First-principles data

ordered Si1.5Sn0.5C (space group P3m1), (0001) in-plane biaxial strain of +1.5%, no out-of-plane cell relaxation by r2SCAN+D3(BJ)-ATM+SOC → density of states within about 0.4 eV of the Fermi energy 0.098 states/eV per atom, E_strained − E_unstrained 6.584 meV atom⁻¹, average in-plane stress (σ_xx + σ_yy)/2 (tensile > 0) 4.431 GPa
Pt4Cu2Se3S3 (space group P3m1), on the lattice of Pt4Ag2Se3S3 by GGA-PBEsol → density of states within about 0.4 eV of the Fermi energy 0.370 states/eV per atom
V7Ga2O6 (space group C2/m) by HSE (remark: doubtful: a missing or small moment may come from starting with too little spin, or none) → density of states within about 0.4 eV of the Fermi energy 0.363 states/eV per atom
HfCoSi (space group Pnma), +2.4% biaxial strain in the (001) plane by HSE → density of states within about 0.4 eV of the Fermi energy 0.478 states/eV per atom
NbW3Se5Te3 (space group P3m1) by LDA → density of states within about 0.4 eV of the Fermi energy 0.268 states/eV per atom
ordered Y3Au2Al0.5Ga0.5 (space group Pmmm) by HISS → density of states within about 0.4 eV of the Fermi energy 0.395 states/eV per atom
Ca4CoNi3Ga8 (space group Cm), in the Ba4CoNi3Ga8 lattice by r2SCAN+rVV10 → density of states within about 0.4 eV of the Fermi energy 0.576 states/eV per atom
PtPdIr6Si4 (space group Pm) by r2SCAN+rVV10 → density of states within about 0.4 eV of the Fermi energy 0.470 states/eV per atom